First-principles data

When AuPd2CuSn2 [P3m1] (+0.5% uniaxial strain along [1-100]) is calculated with GAM, the calculated E_g is 0.0 eV.

We ran PBEsol on AlNi [C2/m, no. 12] (-1.5% biaxial strain in the (001) plane) and found that its calculated E_g is 0.0 eV. As measured, unstrained AlNi (CsCl structure, Pm-3m) has a band gap of 0 eV (metallic, no gap).

When Al4AuGa2La [P4/mmm, no. 123] is calculated with vdW-DF-C09, the calculated E_g is 0.0 eV.

We ran HISS on S6Se4Sn4V [P3m1, no. 156] and found that its calculated E_g is 0.0 eV.